Relaxed structures from a DFT study of a neutral P atom on As's site in clean GaAs(001)-c(4×4)β, strained by +3.0% in its plane

They can include metastable forms and reference structures, such as a clean host or a free molecule. Learned potentials proposed many of the starting structures, and made any amorphous part.

A slab (As61Ga48H12P), relaxed in r2SCAN+rVV10 with the first 28 atoms held:
122
Lattice="11.6343 0 0 0 11.6343 0 0 0 32.5" pbc="T T F"
H 3.525 0.616 6
H 9.342 0.616 6
H 5.201 2.292 6
H 11.018 2.292 6
H 0.616 3.525 6
H 6.433 3.525 6
H 3.525 6.433 6
H 9.342 6.433 6
H 5.201 8.109 6
H 11.018 8.109 6
H 0.616 9.342 6
H 6.433 9.342 6
As 4.363 1.454 6.968
As 10.18 1.454 6.968
As 1.454 4.363 6.968
As 7.271 4.363 6.968
As 4.363 7.271 6.968
As 10.18 7.271 6.968
As 1.454 10.18 6.968
As 7.271 10.18 6.968
Ga 0 0 8.35
Ga 5.817 0 8.35
Ga 2.909 2.909 8.35
Ga 8.726 2.909 8.35
Ga 0 5.817 8.35
Ga 5.817 5.817 8.35
Ga 2.909 8.726 8.35
Ga 8.726 8.726 8.35
As 1.462 1.415 9.722
As 7.279 1.415 9.726
As 4.323 4.37 9.728
As 10.141 4.371 9.72
As 1.462 7.232 9.726
As 7.279 7.233 9.72
As 4.324 10.188 9.72
As 10.141 10.188 9.728
Ga 5.781 2.87 11.076
Ga 11.596 2.873 11.066
Ga 2.832 5.743 11.133
Ga 8.651 5.743 11.121
Ga 5.781 8.689 11.063
Ga 11.599 8.688 11.076
Ga 2.835 11.558 11.123
Ga 8.651 11.562 11.133
As 4.322 7.23 12.448
As 10.129 7.22 12.449
As 4.315 1.4 12.452
As 10.135 1.416 12.451
As 1.382 4.297 12.496
As 7.212 4.305 12.493
As 1.398 10.117 12.496
As 7.202 10.11 12.493
Ga 2.856 2.84 13.839
Ga 5.761 5.777 13.843
Ga 8.675 8.66 13.842
Ga 11.579 11.595 13.839
Ga 8.684 2.86 13.85
Ga 11.561 5.767 13.851
Ga 2.876 8.668 13.85
Ga 5.751 11.576 13.851
As 1.403 1.397 15.227
As 7.22 1.398 15.199
As 4.305 4.311 15.192
As 1.404 7.214 15.199
As 7.221 7.215 15.235
As 10.124 10.131 15.192
As 10.119 4.316 15.253
As 4.31 10.125 15.253
Ga 5.751 2.848 16.557
Ga 11.587 2.85 16.615
Ga 2.842 5.746 16.564
Ga 8.658 5.772 16.635
Ga 5.778 8.664 16.628
Ga 11.593 8.687 16.556
Ga 2.845 11.582 16.622
Ga 8.682 11.588 16.563
As 4.302 1.432 17.967
As 10.131 1.368 17.969
As 1.43 4.3 17.973
As 7.184 4.269 17.963
As 4.271 7.185 17.956
As 10.168 7.251 17.957
As 1.366 10.129 17.975
As 7.249 10.166 17.964
Ga 8.665 2.823 19.316
Ga 5.673 5.675 19.322
Ga 11.611 5.769 19.317
Ga 2.825 8.663 19.316
Ga 8.767 8.764 19.321
Ga 5.767 11.613 19.317
Ga 2.841 2.839 19.403
Ga 11.586 11.588 19.407
As 7.222 7.221 20.441
As 10.182 4.251 20.613
As 4.25 10.183 20.614
As 1.397 1.396 20.785
As 7.214 1.404 20.755
As 1.405 7.213 20.755
As 4.258 4.258 20.871
As 10.172 10.172 20.886
Ga 8.671 5.773 21.729
Ga 5.774 8.672 21.728
Ga 8.773 0.163 22.226
Ga 5.645 2.641 22.223
Ga 11.563 2.868 22.16
Ga 2.64 5.644 22.223
Ga 0.164 8.773 22.225
Ga 2.867 11.562 22.161
As 7.246 4.512 23.247
As 4.513 7.246 23.246
As 9.966 7.154 23.256
As 7.154 9.966 23.257
As 4.264 1.226 23.731
As 10.139 1.595 23.73
As 1.226 4.264 23.732
As 1.595 10.138 23.731
P 6.326 6.326 24.548
As 8.051 8.051 24.653
As 9.026 3.573 24.756
As 10.88 5.38 24.757
As 3.573 9.026 24.756
As 5.38 10.88 24.757

A slab (As61Ga48H12P), relaxed in r2SCAN+rVV10 with the first 28 atoms held:
122
Lattice="11.6343 0 0 0 11.6343 0 0 0 32.5" pbc="T T F"
H 3.525 0.616 6
H 9.342 0.616 6
H 5.201 2.292 6
H 11.018 2.292 6
H 0.616 3.525 6
H 6.433 3.525 6
H 3.525 6.433 6
H 9.342 6.433 6
H 5.201 8.109 6
H 11.018 8.109 6
H 0.616 9.342 6
H 6.433 9.342 6
As 4.363 1.454 6.968
As 10.18 1.454 6.968
As 1.454 4.363 6.968
As 7.271 4.363 6.968
As 4.363 7.271 6.968
As 10.18 7.271 6.968
As 1.454 10.18 6.968
As 7.271 10.18 6.968
Ga 0 0 8.35
Ga 5.817 0 8.35
Ga 2.909 2.909 8.35
Ga 8.726 2.909 8.35
Ga 0 5.817 8.35
Ga 5.817 5.817 8.35
Ga 2.909 8.726 8.35
Ga 8.726 8.726 8.35
As 1.462 1.415 9.723
As 7.279 1.415 9.725
As 4.323 4.37 9.729
As 10.141 4.371 9.719
As 1.462 7.232 9.725
As 7.279 7.233 9.72
As 4.324 10.188 9.72
As 10.141 10.188 9.728
Ga 5.781 2.869 11.076
Ga 11.596 2.873 11.065
Ga 2.832 5.743 11.133
Ga 8.651 5.743 11.121
Ga 5.78 8.689 11.063
Ga 11.599 8.688 11.076
Ga 2.835 11.558 11.123
Ga 8.65 11.562 11.134
As 4.321 7.23 12.448
As 10.129 7.22 12.449
As 4.315 1.399 12.452
As 10.135 1.417 12.451
As 1.382 4.297 12.496
As 7.213 4.304 12.493
As 1.398 10.117 12.496
As 7.202 10.111 12.493
Ga 2.856 2.84 13.838
Ga 5.761 5.776 13.841
Ga 8.675 8.659 13.841
Ga 11.579 11.595 13.838
Ga 8.685 2.86 13.852
Ga 11.56 5.767 13.852
Ga 2.875 8.668 13.851
Ga 5.751 11.576 13.851
As 1.403 1.397 15.226
As 7.22 1.398 15.2
As 4.305 4.31 15.191
As 1.403 7.214 15.2
As 7.221 7.214 15.231
As 10.124 10.131 15.191
As 10.12 4.316 15.256
As 4.31 10.125 15.254
Ga 5.75 2.848 16.558
Ga 11.591 2.849 16.616
Ga 2.844 5.745 16.563
Ga 8.656 5.774 16.635
Ga 5.778 8.66 16.626
Ga 11.591 8.688 16.556
Ga 2.843 11.583 16.623
Ga 8.682 11.586 16.563
As 4.301 1.432 17.969
As 10.133 1.366 17.968
As 1.436 4.3 17.975
As 7.181 4.271 17.962
As 4.272 7.184 17.956
As 10.163 7.255 17.957
As 1.365 10.128 17.976
As 7.25 10.162 17.96
Ga 8.667 2.826 19.309
Ga 5.669 5.673 19.327
Ga 11.611 5.772 19.307
Ga 2.827 8.662 19.316
Ga 8.762 8.766 19.329
Ga 5.765 11.604 19.31
Ga 2.849 2.843 19.412
Ga 11.586 11.587 19.408
As 7.212 7.222 20.448
As 10.185 4.256 20.603
As 4.252 10.179 20.617
As 7.214 1.397 20.736
As 1.401 7.213 20.747
As 1.398 1.395 20.783
As 4.265 4.261 20.891
As 10.171 10.176 20.894
Ga 8.672 5.777 21.721
Ga 5.765 8.664 21.747
Ga 11.561 2.868 22.148
Ga 8.765 0.175 22.223
Ga 5.666 2.626 22.221
Ga 2.624 5.65 22.229
Ga 0.169 8.77 22.224
Ga 2.869 11.563 22.159
As 7.317 4.443 23.238
As 9.972 7.15 23.254
As 4.467 7.261 23.259
As 7.157 9.973 23.258
As 4.271 1.224 23.728
As 10.107 1.645 23.732
As 1.216 4.253 23.732
As 1.579 10.156 23.728
P 9.044 3.574 24.634
As 10.807 5.306 24.736
As 6.33 6.294 24.668
As 8.123 8.115 24.669
As 3.553 9.045 24.762
As 5.38 10.882 24.761

A slab (As61Ga48H12P), relaxed in r2SCAN+rVV10 with the first 28 atoms held:
122
Lattice="11.6343 0 0 0 11.6343 0 0 0 32.5" pbc="T T F"
H 3.525 0.616 6
H 9.342 0.616 6
H 5.201 2.292 6
H 11.018 2.292 6
H 0.616 3.525 6
H 6.433 3.525 6
H 3.525 6.433 6
H 9.342 6.433 6
H 5.201 8.109 6
H 11.018 8.109 6
H 0.616 9.342 6
H 6.433 9.342 6
As 4.363 1.454 6.968
As 10.18 1.454 6.968
As 1.454 4.363 6.968
As 7.271 4.363 6.968
As 4.363 7.271 6.968
As 10.18 7.271 6.968
As 1.454 10.18 6.968
As 7.271 10.18 6.968
Ga 0 0 8.35
Ga 5.817 0 8.35
Ga 2.909 2.909 8.35
Ga 8.726 2.909 8.35
Ga 0 5.817 8.35
Ga 5.817 5.817 8.35
Ga 2.909 8.726 8.35
Ga 8.726 8.726 8.35
As 1.462 1.415 9.723
As 7.279 1.415 9.725
As 4.324 4.37 9.728
As 10.141 4.371 9.72
As 1.462 7.232 9.725
As 7.279 7.232 9.72
As 4.324 10.188 9.72
As 10.141 10.188 9.728
Ga 5.782 2.87 11.076
Ga 11.596 2.873 11.065
Ga 2.832 5.743 11.133
Ga 8.651 5.742 11.121
Ga 5.78 8.689 11.063
Ga 11.6 8.688 11.076
Ga 2.835 11.558 11.124
Ga 8.651 11.562 11.133
As 4.321 7.23 12.448
As 10.128 7.22 12.448
As 4.316 1.4 12.451
As 10.135 1.416 12.451
As 1.382 4.297 12.496
As 7.212 4.304 12.495
As 1.398 10.117 12.497
As 7.202 10.11 12.492
Ga 2.857 2.841 13.838
Ga 5.76 5.777 13.843
Ga 8.675 8.659 13.841
Ga 11.579 11.595 13.839
Ga 8.685 2.859 13.852
Ga 11.56 5.767 13.85
Ga 2.876 8.668 13.851
Ga 5.752 11.577 13.85
As 1.405 1.398 15.225
As 7.221 1.396 15.201
As 4.304 4.311 15.193
As 1.403 7.214 15.199
As 7.22 7.216 15.233
As 10.124 10.13 15.191
As 10.121 4.315 15.254
As 4.311 10.126 15.253
Ga 5.75 2.847 16.557
Ga 11.593 2.851 16.616
Ga 2.84 5.746 16.566
Ga 8.654 5.771 16.632
Ga 5.779 8.665 16.627
Ga 11.592 8.688 16.556
Ga 2.845 11.584 16.621
Ga 8.683 11.584 16.565
As 4.301 1.434 17.969
As 10.137 1.366 17.964
As 1.433 4.301 17.981
As 7.181 4.269 17.962
As 4.271 7.188 17.953
As 10.162 7.251 17.952
As 1.367 10.13 17.973
As 7.25 10.164 17.968
Ga 8.668 2.819 19.306
Ga 5.667 5.676 19.321
Ga 11.601 5.771 19.314
Ga 2.827 8.666 19.314
Ga 8.763 8.755 19.326
Ga 5.765 11.614 19.318
Ga 2.85 2.843 19.414
Ga 11.592 11.59 19.406
As 7.216 7.211 20.448
As 10.175 4.25 20.608
As 4.253 10.183 20.617
As 7.218 1.407 20.745
As 1.397 7.217 20.743
As 1.4 1.399 20.788
As 4.267 4.267 20.885
As 10.174 10.171 20.88
Ga 8.637 5.737 21.741
Ga 5.766 8.659 21.734
Ga 8.768 0.158 22.21
Ga 5.717 2.697 22.238
Ga 11.551 2.866 22.154
Ga 2.623 5.652 22.218
Ga 0.172 8.781 22.217
Ga 2.887 11.58 22.164
P 7.294 4.489 23.216
As 9.964 7.147 23.233
As 4.463 7.255 23.24
As 7.162 9.956 23.25
As 4.308 1.246 23.721
As 10.115 1.597 23.719
As 1.205 4.268 23.727
As 1.594 10.16 23.727
As 6.34 6.222 24.601
As 8.954 3.581 24.687
As 10.845 5.372 24.742
As 8.114 8.082 24.653
As 3.57 9.046 24.754
As 5.396 10.887 24.752

A slab (As61Ga48H12P), relaxed in r2SCAN+rVV10 with the first 28 atoms held:
122
Lattice="11.6343 0 0 0 11.6343 0 0 0 32.5" pbc="T T F"
H 3.525 0.616 6
H 9.342 0.616 6
H 5.201 2.292 6
H 11.018 2.292 6
H 0.616 3.525 6
H 6.433 3.525 6
H 3.525 6.433 6
H 9.342 6.433 6
H 5.201 8.109 6
H 11.018 8.109 6
H 0.616 9.342 6
H 6.433 9.342 6
As 4.363 1.454 6.968
As 10.18 1.454 6.968
As 1.454 4.363 6.968
As 7.271 4.363 6.968
As 4.363 7.271 6.968
As 10.18 7.271 6.968
As 1.454 10.18 6.968
As 7.271 10.18 6.968
Ga 0 0 8.35
Ga 5.817 0 8.35
Ga 2.909 2.909 8.35
Ga 8.726 2.909 8.35
Ga 0 5.817 8.35
Ga 5.817 5.817 8.35
Ga 2.909 8.726 8.35
Ga 8.726 8.726 8.35
As 1.462 1.415 9.722
As 7.279 1.415 9.725
As 4.323 4.37 9.728
As 10.141 4.371 9.719
As 1.462 7.232 9.725
As 7.279 7.232 9.719
As 4.323 10.188 9.719
As 10.141 10.188 9.728
Ga 5.78 2.869 11.076
Ga 11.596 2.873 11.065
Ga 2.832 5.743 11.133
Ga 8.651 5.742 11.12
Ga 5.779 8.689 11.062
Ga 11.599 8.688 11.075
Ga 2.835 11.558 11.123
Ga 8.65 11.561 11.133
As 4.321 7.23 12.447
As 10.128 7.219 12.448
As 4.315 1.398 12.452
As 10.134 1.416 12.451
As 1.381 4.297 12.496
As 7.211 4.303 12.493
As 1.398 10.117 12.496
As 7.201 10.11 12.492
Ga 2.856 2.84 13.838
Ga 5.76 5.776 13.84
Ga 2.874 8.668 13.85
Ga 8.674 8.658 13.84
Ga 11.578 11.594 13.838
Ga 8.683 2.859 13.85
Ga 11.559 5.766 13.85
Ga 5.752 11.575 13.851
As 1.403 1.398 15.227
As 7.221 1.396 15.199
As 4.304 4.311 15.19
As 1.402 7.215 15.198
As 7.22 7.213 15.231
As 10.123 10.129 15.19
As 10.118 4.316 15.252
As 4.31 10.123 15.253
Ga 5.752 2.848 16.555
Ga 11.586 2.851 16.615
Ga 2.842 5.746 16.561
Ga 8.654 5.771 16.634
Ga 5.777 8.657 16.627
Ga 11.589 8.686 16.555
Ga 2.846 11.583 16.621
Ga 8.682 11.584 16.564
As 4.303 1.436 17.966
As 10.131 1.367 17.969
As 1.427 4.306 17.972
As 7.182 4.268 17.963
As 4.273 7.177 17.958
As 10.162 7.251 17.956
As 1.366 10.128 17.97
As 7.25 10.159 17.961
Ga 8.664 2.824 19.315
Ga 5.673 5.667 19.333
Ga 11.603 5.771 19.317
Ga 2.825 8.658 19.308
Ga 8.759 8.756 19.327
Ga 5.768 11.608 19.308
Ga 2.844 2.851 19.399
Ga 11.59 11.588 19.402
As 7.215 7.213 20.458
As 10.179 4.251 20.617
As 4.249 10.178 20.598
As 7.217 1.395 20.745
As 1.399 7.217 20.747
As 1.401 1.407 20.772
As 4.255 4.258 20.892
As 10.174 10.173 20.875
Ga 8.657 5.757 21.746
Ga 5.766 8.674 21.735
Ga 2.883 11.581 22.137
Ga 8.776 0.158 22.217
Ga 5.635 2.604 22.218
Ga 11.568 2.87 22.158
Ga 2.631 5.666 22.231
Ga 0.167 8.783 22.218
As 7.16 9.986 23.241
As 7.255 4.449 23.258
As 9.968 7.162 23.25
As 4.452 7.299 23.257
P 4.31 1.161 23.589
As 10.16 1.575 23.722
As 1.219 4.275 23.734
As 1.576 10.195 23.713
As 6.304 6.324 24.669
As 8.111 8.128 24.664
As 3.558 9.115 24.746
As 5.356 10.999 24.689
As 9.047 3.545 24.756
As 10.875 5.382 24.757

A slab (As61Ga48H12P), relaxed in r2SCAN+rVV10 with the first 28 atoms held:
122
Lattice="11.6343 0 0 0 11.6343 0 0 0 32.5" pbc="T T F"
H 3.525 0.616 6
H 9.342 0.616 6
H 5.201 2.292 6
H 11.018 2.292 6
H 0.616 3.525 6
H 6.433 3.525 6
H 3.525 6.433 6
H 9.342 6.433 6
H 5.201 8.109 6
H 11.018 8.109 6
H 0.616 9.342 6
H 6.433 9.342 6
As 4.363 1.454 6.968
As 10.18 1.454 6.968
As 1.454 4.363 6.968
As 7.271 4.363 6.968
As 4.363 7.271 6.968
As 10.18 7.271 6.968
As 1.454 10.18 6.968
As 7.271 10.18 6.968
Ga 0 0 8.35
Ga 5.817 0 8.35
Ga 2.909 2.909 8.35
Ga 8.726 2.909 8.35
Ga 0 5.817 8.35
Ga 5.817 5.817 8.35
Ga 2.909 8.726 8.35
Ga 8.726 8.726 8.35
As 1.462 1.415 9.723
As 7.279 1.415 9.725
As 4.324 4.37 9.728
As 10.141 4.371 9.72
As 1.462 7.232 9.725
As 7.279 7.233 9.721
As 4.324 10.188 9.72
As 10.141 10.188 9.728
Ga 5.781 2.87 11.075
Ga 11.596 2.873 11.066
Ga 2.832 5.743 11.132
Ga 8.652 5.742 11.122
Ga 5.779 8.69 11.065
Ga 11.599 8.688 11.074
Ga 2.835 11.558 11.124
Ga 8.65 11.561 11.132
As 4.319 7.23 12.449
As 10.131 7.22 12.449
As 4.316 1.401 12.451
As 10.134 1.415 12.451
As 1.383 4.298 12.495
As 7.212 4.302 12.494
As 1.397 10.116 12.495
As 7.202 10.113 12.494
Ga 2.857 2.841 13.837
Ga 5.761 5.777 13.84
Ga 8.675 8.659 13.84
Ga 11.579 11.594 13.837
Ga 8.684 2.856 13.853
Ga 11.564 5.768 13.853
Ga 2.871 8.668 13.853
Ga 5.752 11.58 13.853
As 1.404 1.397 15.223
As 7.221 1.398 15.21
As 4.306 4.312 15.19
As 10.121 4.314 15.248
As 1.403 7.215 15.21
As 7.221 7.215 15.229
As 4.309 10.126 15.248
As 10.123 10.13 15.191
Ga 11.59 2.85 16.61
Ga 5.751 2.856 16.563
Ga 2.85 5.745 16.57
Ga 8.659 5.77 16.626
Ga 5.775 8.664 16.619
Ga 11.584 8.689 16.563
Ga 2.845 11.584 16.617
Ga 8.683 11.578 16.57
As 4.304 1.433 17.964
As 10.132 1.369 17.964
As 1.431 4.301 17.97
As 7.186 4.282 17.966
As 4.284 7.188 17.96
As 10.152 7.248 17.959
As 1.367 10.13 17.97
As 7.246 10.15 17.966
Ga 8.668 2.828 19.307
Ga 5.717 5.719 19.343
Ga 11.603 5.768 19.307
Ga 2.83 8.665 19.307
Ga 8.716 8.714 19.343
Ga 5.766 11.606 19.307
Ga 2.851 2.849 19.397
Ga 11.582 11.585 19.397
P 7.217 7.217 20.449
As 10.164 4.27 20.609
As 4.269 10.165 20.609
As 7.217 1.399 20.735
As 1.4 7.216 20.735
As 1.4 1.399 20.768
As 4.275 4.276 20.864
As 10.158 10.158 20.864
Ga 8.626 5.807 21.696
Ga 5.807 8.627 21.695
Ga 11.561 2.874 22.14
Ga 2.872 11.56 22.141
Ga 8.778 0.16 22.203
Ga 5.656 2.639 22.203
Ga 2.638 5.656 22.204
Ga 0.161 8.778 22.203
As 7.269 4.472 23.221
As 9.961 7.164 23.221
As 4.472 7.269 23.22
As 7.164 9.961 23.221
As 4.273 1.224 23.707
As 10.161 1.575 23.707
As 1.224 4.273 23.708
As 1.575 10.16 23.709
As 9.046 3.556 24.72
As 10.877 5.388 24.72
As 6.311 6.311 24.653
As 8.123 8.122 24.653
As 3.557 9.045 24.72
As 5.388 10.877 24.72

A slab (As61Ga48H12P), relaxed in r2SCAN+rVV10 with the first 28 atoms held:
122
Lattice="11.6343 0 0 0 11.6343 0 0 0 32.5" pbc="T T F"
H 3.525 0.616 6
H 9.342 0.616 6
H 5.201 2.292 6
H 11.018 2.292 6
H 0.616 3.525 6
H 6.433 3.525 6
H 3.525 6.433 6
H 9.342 6.433 6
H 5.201 8.109 6
H 11.018 8.109 6
H 0.616 9.342 6
H 6.433 9.342 6
As 4.363 1.454 6.968
As 10.18 1.454 6.968
As 1.454 4.363 6.968
As 7.271 4.363 6.968
As 4.363 7.271 6.968
As 10.18 7.271 6.968
As 1.454 10.18 6.968
As 7.271 10.18 6.968
Ga 0 0 8.35
Ga 5.817 0 8.35
Ga 2.909 2.909 8.35
Ga 8.726 2.909 8.35
Ga 0 5.817 8.35
Ga 5.817 5.817 8.35
Ga 2.909 8.726 8.35
Ga 8.726 8.726 8.35
As 1.462 1.415 9.722
As 7.279 1.415 9.725
As 4.323 4.37 9.73
As 10.141 4.371 9.719
As 1.462 7.232 9.725
As 7.279 7.232 9.719
As 4.324 10.188 9.719
As 10.141 10.188 9.729
Ga 5.782 2.869 11.077
Ga 11.596 2.873 11.065
Ga 2.831 5.744 11.134
Ga 8.651 5.742 11.12
Ga 5.78 8.689 11.062
Ga 11.6 8.688 11.076
Ga 2.835 11.559 11.123
Ga 8.65 11.562 11.134
As 4.321 7.232 12.449
As 10.128 7.219 12.448
As 4.315 1.398 12.452
As 10.136 1.417 12.451
As 1.38 4.297 12.496
As 7.214 4.303 12.494
As 1.399 10.117 12.496
As 7.201 10.11 12.492
Ga 2.857 2.841 13.837
Ga 5.76 5.776 13.84
Ga 8.675 8.659 13.84
Ga 11.58 11.596 13.837
Ga 8.687 2.86 13.852
Ga 11.558 5.766 13.852
Ga 2.876 8.671 13.852
Ga 5.751 11.573 13.853
As 1.405 1.398 15.225
As 7.221 1.397 15.197
As 4.305 4.311 15.189
As 1.403 7.215 15.197
As 7.22 7.214 15.231
As 10.124 10.13 15.188
As 10.119 4.316 15.261
As 4.31 10.125 15.261
Ga 5.753 2.848 16.553
Ga 11.596 2.85 16.619
Ga 2.842 5.748 16.561
Ga 8.649 5.772 16.638
Ga 5.778 8.655 16.631
Ga 11.591 8.687 16.552
Ga 2.845 11.59 16.626
Ga 8.682 11.585 16.559
As 4.305 1.444 17.971
As 10.131 1.368 17.962
As 1.442 4.303 17.978
As 7.171 4.27 17.968
As 4.273 7.173 17.962
As 10.164 7.251 17.952
As 1.366 10.129 17.968
As 7.249 10.162 17.959
Ga 8.664 2.824 19.306
Ga 11.61 5.77 19.307
Ga 2.826 8.661 19.306
Ga 8.758 8.755 19.317
Ga 5.768 11.612 19.307
Ga 2.88 2.877 19.425
Ga 5.635 5.637 19.352
Ga 11.589 11.591 19.393
As 7.205 7.204 20.437
As 10.182 4.252 20.603
As 4.251 10.182 20.604
As 7.205 1.413 20.738
As 1.414 7.204 20.738
As 1.409 1.408 20.758
P 4.259 4.259 20.85
As 10.171 10.172 20.872
Ga 8.667 5.771 21.726
Ga 5.772 8.668 21.725
Ga 11.57 2.861 22.135
Ga 2.86 11.569 22.137
Ga 8.768 0.169 22.209
Ga 5.615 2.683 22.161
Ga 2.682 5.614 22.161
Ga 0.17 8.768 22.209
As 7.266 4.466 23.229
As 9.978 7.159 23.237
As 4.467 7.266 23.227
As 7.159 9.978 23.238
As 4.257 1.251 23.688
As 10.167 1.571 23.707
As 1.251 4.257 23.688
As 1.571 10.166 23.708
As 9.056 3.548 24.725
As 10.905 5.371 24.721
As 6.317 6.317 24.65
As 8.125 8.125 24.655
As 3.548 9.054 24.725
As 5.371 10.905 24.721

A slab (As61Ga48H12P), relaxed in r2SCAN+rVV10 with the first 28 atoms held:
122
Lattice="11.6343 0 0 0 11.6343 0 0 0 32.5" pbc="T T F"
H 3.525 0.616 6
H 9.342 0.616 6
H 5.201 2.292 6
H 11.018 2.292 6
H 0.616 3.525 6
H 6.433 3.525 6
H 3.525 6.433 6
H 9.342 6.433 6
H 5.201 8.109 6
H 11.018 8.109 6
H 0.616 9.342 6
H 6.433 9.342 6
As 4.363 1.454 6.968
As 10.18 1.454 6.968
As 1.454 4.363 6.968
As 7.271 4.363 6.968
As 4.363 7.271 6.968
As 10.18 7.271 6.968
As 1.454 10.18 6.968
As 7.271 10.18 6.968
Ga 0 0 8.35
Ga 5.817 0 8.35
Ga 2.909 2.909 8.35
Ga 8.726 2.909 8.35
Ga 0 5.817 8.35
Ga 5.817 5.817 8.35
Ga 2.909 8.726 8.35
Ga 8.726 8.726 8.35
As 1.462 1.415 9.722
As 7.279 1.415 9.725
As 4.324 4.37 9.728
As 10.141 4.371 9.721
As 1.462 7.232 9.725
As 7.279 7.232 9.72
As 4.324 10.188 9.72
As 10.141 10.188 9.728
Ga 5.781 2.87 11.075
Ga 11.597 2.872 11.066
Ga 2.832 5.743 11.132
Ga 8.65 5.743 11.123
Ga 5.781 8.689 11.063
Ga 11.599 8.688 11.075
Ga 2.835 11.559 11.124
Ga 8.651 11.562 11.132
As 4.321 7.229 12.447
As 10.128 7.222 12.45
As 4.316 1.401 12.451
As 10.135 1.414 12.451
As 1.384 4.297 12.496
As 7.21 4.304 12.494
As 1.397 10.116 12.496
As 7.203 10.111 12.492
Ga 2.859 2.842 13.84
Ga 8.685 2.86 13.849
Ga 5.757 5.776 13.844
Ga 11.561 5.766 13.849
Ga 2.875 8.668 13.849
Ga 8.676 8.663 13.844
Ga 5.752 11.576 13.849
Ga 11.578 11.592 13.841
As 1.405 1.397 15.223
As 7.222 1.398 15.198
As 4.304 4.312 15.201
As 10.12 4.316 15.25
As 1.403 7.213 15.198
As 7.219 7.216 15.229
As 4.311 10.124 15.249
As 10.124 10.131 15.201
Ga 5.759 2.847 16.56
Ga 11.59 2.849 16.61
Ga 2.835 5.748 16.571
Ga 8.655 5.773 16.628
Ga 5.777 8.662 16.623
Ga 11.592 8.68 16.56
Ga 2.846 11.582 16.617
Ga 8.68 11.593 16.571
As 4.305 1.432 17.961
As 10.134 1.379 17.973
As 1.42 4.3 17.979
As 7.193 4.271 17.965
As 4.273 7.185 17.955
As 10.162 7.241 17.958
As 1.367 10.128 17.968
As 7.248 10.161 17.961
Ga 8.702 2.861 19.332
Ga 5.676 5.675 19.32
Ga 11.57 5.734 19.332
Ga 2.823 8.661 19.309
Ga 8.761 8.755 19.32
Ga 5.77 11.613 19.309
Ga 2.847 2.841 19.395
Ga 11.59 11.589 19.395
As 7.231 7.203 20.45
P 10.164 4.27 20.584
As 4.249 10.185 20.611
As 7.23 1.412 20.733
As 1.388 7.204 20.733
As 1.387 1.412 20.765
As 4.263 4.261 20.87
As 10.173 10.17 20.87
Ga 8.703 5.729 21.704
Ga 5.772 8.663 21.727
Ga 11.514 2.921 22.068
Ga 8.775 0.164 22.206
Ga 5.662 2.633 22.206
Ga 2.635 5.658 22.206
Ga 0.167 8.772 22.206
Ga 2.856 11.576 22.151
As 7.29 4.449 23.225
As 9.984 7.143 23.225
As 4.462 7.271 23.236
As 7.162 9.972 23.237
As 4.273 1.228 23.714
As 10.182 1.593 23.669
As 1.206 4.252 23.67
As 1.571 10.16 23.716
As 6.325 6.3 24.636
As 8.134 8.108 24.636
As 9.061 3.538 24.737
As 10.895 5.373 24.736
As 3.55 9.051 24.739
As 5.382 10.884 24.74
